Calculated properties

ScPuO4 (R-3m) by r²SCAN+U → electron occupation of the 2p subshell per oxygen atom 4.7, oxygen 2p band centre (filled states only, valence band top at zero) -2.56 eV